Calculated properties

Within DFT (r2SCAN), monoclinic Mg2TaN3 (space group C2/m) is found to have a dNN(Ta–N) of 2.09 Å and a dNN(Mg–N) of 2.16 Å. Within r²SCAN with HSE06 band edges, Si(N) in hexagonal Al5C3N (space group P63mc) (remark: further charges may be stable) is found to have a (0/1-) level relative to the valence band maximum of 0.28 eV and a (0/1-) level's depth below the conduction band minimum of 1.35 eV. Nb on W's site in Li2W2O7 (space group P-1) (site 2i at 0.19 0.95 0.84) was studied in r²SCAN with HSE06 band edges, where its (2+/1+) level relative to the valence band maximum equals 0.79 eV, its (2+/1+) level's depth below the conduction band minimum equals 4.32 eV, its (0/1-) level relative to the valence band maximum equals 1.64 eV and its (0/1-) level's depth below the conduction band minimum equals 3.48 eV. monoclinic V2Te2O9 (space group P21/c) was studied in r²SCAN with HSE06 band edges (remark: only lower bounds), where its n-type Fermi-level limit below the conduction band edge equals 0.17 eV. Ni on As's site in Ag3AsS4 (space group Pmn21) (in the growth that favours it most) was studied in r²SCAN with HSE06 band edges, where its formation energy (charge -3, Fermi level at VBM) equals 6.32 eV. The C(Al)–F(O) pair in alpha-alumina was studied in hybrid DFT (HSE06) (remark: C_Al–F_O can rearrange into a lower defect), where its net magnetic moment of the defect with charge +3 equals 1 μ_B, its net magnetic moment of the defect with charge +2 equals 0 μ_B, its net magnetic moment of the defect with charge +1 equals 1 μ_B and its net magnetic moment of the defect with charge 0 equals 0 μ_B. Within DFT (r2SCAN), the (11-20) surface of Zr3CoNiPdAl3 (space group P-6) (ending in Al over Zr) is found to have an E_vac − EF of 3.8 eV. orthorhombic PrMnO3 (space group Pnma) was studied in DFT (r2SCAN), where its E_f equals -2.9 eV per atom.